Calculations on a sheet of Sb2Se2Te (R3m) (3 layers) with PBE+D3(BJ) (remark: doubtful) yield an ionization potential of 5.38 eV.
With GGA-PBE, we obtain for a (11-20)-oriented AgGaSbCl surface (R3m) (8.7 Å film) an ionization potential of 5.21 eV.
Calculations on the (100) surface of Ga4AlAs5 (Imm2) (4.0 Å film) with r²SCAN yield an ionization potential of 5.56 eV.
Calculations on a (010) film of Ga2AlNP2 (about 7 Å thick (on the ordered crystal's own axes), with Sb for the outermost P) with PBE+D3(BJ) yield an ionization potential of 5.12 eV.